Simulation summary

We ran r2SCAN meta-GGA on orthorhombic AlNbTi2 and found that its elastic stiffness C11 is 216 GPa, its elastic stiffness C12 is 91.2 GPa, its elastic stiffness C13 is 93.2 GPa, its elastic stiffness C22 is 227 GPa, its elastic stiffness C23 is 76.0 GPa and its elastic stiffness C33 is 244 GPa. We ran r2SCAN meta-GGA on Co2InZr2 (P4/mbm) and found that its elastic stiffness C11 is 194 GPa, its elastic stiffness C12 is 92.8 GPa, its elastic stiffness C13 is 91.3 GPa, its elastic stiffness C33 is 164 GPa, its elastic stiffness C44 is 74.6 GPa and its elastic stiffness C66 is 73.5 GPa. When Cu7O19V6 (P-1) is calculated with r2SCAN+U, the elastic stiffness C44 is 44.3 GPa, the elastic stiffness C55 is 43.6 GPa, the elastic stiffness C66 is 34.3 GPa, the elastic stiffness C14 is -5.6 GPa, the elastic stiffness C15 is -6.0 GPa and the elastic stiffness C16 is -8.5 GPa. We ran r2SCAN+rVV10 on anorpiment (As2S3) (P-1) and found that its elastic stiffness C45 is -0.2 GPa, its elastic stiffness C46 is -0.1 GPa and its elastic stiffness C56 is 1.2 GPa. When Ba4Bi2O (P21/m) is calculated with r2SCAN+rVV10, the elastic stiffness C46 is -2.5 GPa. We ran r2SCAN meta-GGA on GaOSY3 (P21/m) and found that its elastic stiffness C46 is 2.2 GPa. We ran r2SCAN meta-GGA on MgIr2Al (P4/mmm) and found that its elastic stiffness C11 is 377 GPa, its elastic stiffness C12 is 111 GPa, its elastic stiffness C13 is 133 GPa, its elastic stiffness C33 is 355 GPa, its elastic stiffness C44 is 129 GPa and its elastic stiffness C66 is 109 GPa. When Ba2(ClO2)4·7H2O (C2/c) is calculated with r2SCAN+rVV10, the elastic stiffness C46 is 0.4 GPa. We ran r2SCAN meta-GGA on C6CoCs2N6Rb (P21/c) and found that its elastic stiffness C46 is -1.2 GPa. We ran r2SCAN meta-GGA on BaMg3Pt2 (C2/m) and found that its elastic stiffness C44 is 31.7 GPa, its elastic stiffness C55 is 18.0 GPa, its elastic stiffness C66 is 27.1 GPa, its elastic stiffness C15 is -1.0 GPa, its elastic stiffness C25 is 0.0 GPa and its elastic stiffness C35 is -0.6 GPa. We ran r2SCAN meta-GGA on Cu2S3Sn (Fdd2) and found that its elastic stiffness C44 is 41.3 GPa, its elastic stiffness C55 is 41.4 GPa and its elastic stiffness C66 is 17.6 GPa. We ran r2SCAN meta-GGA on Ga3O14SbSi2Sr3 (P321) and found that its elastic stiffness C11 is 163 GPa, its elastic stiffness C12 is 75.3 GPa, its elastic stiffness C13 is 80.2 GPa, its elastic stiffness C33 is 210 GPa, its elastic stiffness C44 is 55.6 GPa and its elastic stiffness C14 is -4.3 GPa. When Ca2LaSi4 (Immm) is calculated with r2SCAN meta-GGA, the elastic stiffness C44 is 47.4 GPa, the elastic stiffness C55 is 41.0 GPa and the elastic stiffness C66 is 66.1 GPa. When IrNZr6 (P-1) is calculated with r2SCAN meta-GGA, the elastic stiffness C45 is -1.6 GPa, the elastic stiffness C46 is 1.2 GPa and the elastic stiffness C56 is 6.9 GPa. We ran r2SCAN meta-GGA on AsB3O6 (C2) and found that its elastic stiffness C11 is 207 GPa, its elastic stiffness C12 is 79.8 GPa, its elastic stiffness C13 is 40.7 GPa, its elastic stiffness C22 is 58.9 GPa, its elastic stiffness C23 is 11.8 GPa and its elastic stiffness C33 is 153 GPa. We ran r2SCAN+U on Cr5O2(PO4)2 (P-1) and found that its elastic stiffness C24 is 37.5 GPa, its elastic stiffness C25 is -16.5 GPa, its elastic stiffness C26 is 60.5 GPa, its elastic stiffness C34 is 22.5 GPa, its elastic stiffness C35 is -53.4 GPa and its elastic stiffness C36 is 4.7 GPa. We ran r2SCAN meta-GGA on AuPd3Sn4Y2 (P-4m2) and found that its elastic stiffness C11 is 124 GPa, its elastic stiffness C12 is 72.9 GPa, its elastic stiffness C13 is 98.4 GPa, its elastic stiffness C33 is 137 GPa and its elastic stiffness C66 is 26.4 GPa. We ran r2SCAN meta-GGA on ordered Ta0.5Nb0.5SiSb (P4mm) and found that its elastic stiffness C11 is 265 GPa, its elastic stiffness C12 is 83.9 GPa, its elastic stiffness C13 is 83.4 GPa, its elastic stiffness C33 is 271 GPa, its elastic stiffness C44 is 108 GPa and its elastic stiffness C66 is 133 GPa. We ran r2SCAN meta-GGA on La3Si3Zn (Imm2) and found that its elastic stiffness C44 is 43.9 GPa, its elastic stiffness C55 is 42.9 GPa and its elastic stiffness C66 is 68.1 GPa. We ran r2SCAN+U on AgF4Ni (P21/c) and found that its elastic stiffness C11 is 132 GPa, its elastic stiffness C12 is 95.4 GPa, its elastic stiffness C13 is 75.0 GPa, its elastic stiffness C22 is 133 GPa, its elastic stiffness C23 is 82.3 GPa and its elastic stiffness C33 is 140 GPa. When Co5Sc6 (Immm) is calculated with r2SCAN meta-GGA, the elastic stiffness C11 is 171 GPa, the elastic stiffness C12 is 35.1 GPa, the elastic stiffness C13 is 58.7 GPa, the elastic stiffness C22 is 196 GPa, the elastic stiffness C23 is 33.2 GPa and the elastic stiffness C33 is 169 GPa. We ran r2SCAN meta-GGA on HfTi5N6 (C2/m) and found that its elastic stiffness C11 is 532 GPa, its elastic stiffness C12 is 155 GPa, its elastic stiffness C13 is 180 GPa, its elastic stiffness C22 is 523 GPa, its elastic stiffness C23 is 173 GPa and its elastic stiffness C33 is 510 GPa. When C49 Si2Ti is calculated with r2SCAN meta-GGA, the elastic stiffness C11 is 291 GPa, the elastic stiffness C12 is 62.2 GPa, the elastic stiffness C13 is 103 GPa, the elastic stiffness C22 is 197 GPa, the elastic stiffness C23 is 58.3 GPa and the elastic stiffness C33 is 327 GPa. When Sr2MnN3 (P-1) is calculated with r2SCAN meta-GGA, the elastic stiffness C24 is 4.0 GPa, the elastic stiffness C25 is 3.1 GPa, the elastic stiffness C26 is 5.9 GPa, the elastic stiffness C34 is 12.4 GPa, the elastic stiffness C35 is -4.5 GPa and the elastic stiffness C36 is -0.1 GPa. When Sc3Pd2In3 (P-62m) is calculated with r2SCAN meta-GGA, the elastic stiffness C11 is 156 GPa, the elastic stiffness C12 is 73.9 GPa, the elastic stiffness C13 is 66.9 GPa, the elastic stiffness C33 is 119 GPa and the elastic stiffness C44 is 50.1 GPa. When Al4Si (I4/m) is calculated with r2SCAN meta-GGA, the elastic stiffness C16 is -1.5 GPa. When ErGePt (Pnma) is calculated with r2SCAN meta-GGA, the elastic stiffness C11 is 200 GPa, the elastic stiffness C12 is 70.8 GPa, the elastic stiffness C13 is 82.6 GPa, the elastic stiffness C22 is 242 GPa, the elastic stiffness C23 is 142 GPa and the elastic stiffness C33 is 231 GPa. When Cl10NbP (P-1) is calculated with r2SCAN+rVV10, the elastic stiffness C24 is 0.4 GPa, the elastic stiffness C25 is 0.5 GPa, the elastic stiffness C26 is 0.0 GPa, the elastic stiffness C34 is 0.0 GPa, the elastic stiffness C35 is 1.3 GPa and the elastic stiffness C36 is 1.3 GPa. We ran r2SCAN+U on olivine FePO4 (Pnma) and found that its elastic stiffness C11 is 160 GPa, its elastic stiffness C12 is 5.0 GPa, its elastic stiffness C13 is 44.2 GPa, its elastic stiffness C22 is 145 GPa, its elastic stiffness C23 is 7.7 GPa and its elastic stiffness C33 is 131 GPa. When Mg2Au4ZnAl (R-3m) is calculated with r2SCAN meta-GGA, the elastic stiffness C11 is 169 GPa, the elastic stiffness C12 is 94.1 GPa, the elastic stiffness C13 is 75.4 GPa, the elastic stiffness C33 is 183 GPa, the elastic stiffness C44 is 21.7 GPa and the elastic stiffness C14 is -19.7 GPa. We ran r2SCAN meta-GGA on Sn7GeO16 (Immm) and found that its elastic stiffness C44 is 95.5 GPa, its elastic stiffness C55 is 109 GPa and its elastic stiffness C66 is 41.3 GPa. We ran r2SCAN+rVV10 on AsS2Te3Y6 (C2/m) and found that its elastic stiffness C44 is 63.1 GPa, its elastic stiffness C55 is 62.8 GPa, its elastic stiffness C66 is 48.0 GPa, its elastic stiffness C15 is -24.8 GPa, its elastic stiffness C25 is 24.8 GPa and its elastic stiffness C35 is 0.0 GPa.